Simulation summary

| formula | system | method | electron affinity [eV] |
|---|---|---|---|
| beryllium nitride | (10-10) surface slab, thickness ≈ 7 Å, Zn substituted for the outermost Be | r²SCAN | 2.53 |